Simulation summary

With r²SCAN, with a core hole, we obtain for Ba1 Pd2 Ra7 Te2 in P3m1 (element: Pd) an average Pd 3d5/2 core-electron binding energy (CEBE) in the core-hole approach of 336.27 eV.